At the PET-OMat-S (machine-learned potential) level, Hf₃FeIr₂ in P4/mmm, tetragonal shows an average volume per atom of 17.0 Å³ per atom.